Q: What does r2SCAN give for Ba1 Cu1 O7 V2 in Pnma?
A: The net magnetic moment μ is 0.09 Bohr magnetons per atom.

Task: estimate the r2SCAN+U result for Ba9 Ca3 Fe8 La4 O30 in P1.
Answer: net magnetic moment μ 0.37 Bohr magnetons per atom